CoCu3 intermetallic [R-3m], (11-20) slab, d_slab = 7.5 Å; PBEsol; mean distance to the nearest neighbour: 2.405 Å; distance between the film's outermost nuclei: 6.172 Å; shortest distance between two atoms: 2.281 Å
GaAl3N4 [Pm], Zn substituting for Al (site 3 of 3), 1 in 12; PBEsol; lattice constant a: 5.047 Å; lattice constant b: 3.137 Å; lattice constant c: 5.449 Å; mean distance from the doped site to its 4 nearest neighbours: 2.007 Å; change in volume per atom: 0.874 %
BaSrZrTiO6 [Pmmm]; LDA; density: 5.901 g/cm³; mean distance to the nearest neighbour: 2.140 Å; lattice constant a: 4.036 Å; lattice constant b: 5.660 Å; lattice constant c: 5.667 Å; mean distance from Ba to its 12 nearest neighbours: 2.853 Å
BiSbTe2 [P3m1]; LDA; lattice constant a: 4.338 Å; lattice constant c: 23.33 Å
PtSiSe2TeS [Cm], sheet, 2 layers; PBE (remark: doubtful: it includes the strain energy of another functional's geometry); cleavage energy: -0.09 J/m²
rutile VO2 [P4_2/mnm]; WC; density of states within about 0.2 eV of the Fermi level: 0.495 states/eV per atom; spin polarisation near the Fermi level: 85.72 %; largest spin moment on one atom: 0.993 μB
Ti4InC2Sb(11-20) surface [P-6m2], d_slab = 8.0 Å; PBE; surface energy: 1.83 J/m²
alpha-PbO2-type SnO2(001) surface, d_slab = 5.3 Å; LDA; ionization potential: 7.54 eV [lab value: SnO2 (P42/mnm): ionisation energy 8.6 eV]
Ru2Ni intermetallic [P-3m1], (11-20) slab, d_slab = 3.9 Å; PBEsol; surface energy: 2.93 J/m²
PtAuSn8 intermetallic [C222], (010) slab, d_slab = 17.6 Å; PBE (remark: doubtful); density of states within about 0.2 eV of the Fermi level: 0.474 states/eV per atom
W2Co3Mo3 intermetallic [C2]; PBEsol (remark: doubtful: the cell and its end members may not have kept one structure); energy of mixing from WMo3 and WCo3 in the P2/m structure: 169.7 meV/atom
Ba2CaWS6 (barium calcium tungsten sulfide) [I4/m], La dopant on a Ba site (La_Ba), substituted fraction x = 1/6; PBEsol; lattice constant a: 6.820 Å; lattice constant c: 10.28 Å; mean distance from the doped site to its 8 nearest neighbours: 3.143 Å; change in volume per atom: -1.891 %
rock-salt NbC(110) surface [Fm-3m], d_slab = 11.0 Å; r²SCAN; surface energy: 3.19 J/m² [lab value: NbC (Fm-3m): mean surface energy 2.35 J/m²]
SnGe7C4 [Cm], Ga substituting for C (site 2 of 4), 12.5% Ga; PBE; density of states within about 0.4 eV of the Fermi level: 0.120 states/eV per atom
Al, neutral interstitial C (C_i), 27-atom simulation cell, with respect to the elemental phases; r²SCAN (remark: doubtful: it includes the strain energy of another functional's geometry); defect formation energy: 1.33 eV
Li2SeS [P6_3mc]; LDA; volume: 16.6 Å³ per atom
Nb4Zn2AgAl6Si3 [Pmm2]; PBE; density of states within about 0.4 eV of the Fermi level: 0.368 states/eV per atom
CuPt-ordered In2PAs(11-20) surface, d_slab = 8.5 Å; PBEsol; electron affinity: 4.01 eV
NaLiGa2Te4 (sodium lithium gallium telluride) [I-4]; PET-MAD-S 1.6 (machine-learned potential); elastic Debye temperature: 160.9 K
RuAl2 [I4/mmm], (100) surface, 12.5 Å film; PBE (remark: doubtful: it includes the strain energy of another functional's geometry); surface energy: 2.45 J/m²
hexagonal close-packed Zr(11-20) surface, d_slab = 4.8 Å; LDA; work function: 3.51 eV [lab value: Zr (P63/mmc): work function 4.13 eV (compact iodide-process wire after prolonged annealing, thermionic emission)]
Sn2Ge2SeTe3(010) surface [Cm], d_slab = 4.3 Å; HSE06@PBE; electron affinity: 3.69 eV
W2Mo intermetallic [I4/mmm], (001) slab, d_slab = 18.9 Å; MACE-MPA-0 (machine-learned potential); surface energy: 3.99 J/m²
rock-salt LiCl [Fm-3m], (110) surface, 19.7 Å film; LAK; ionization potential: 7.15 eV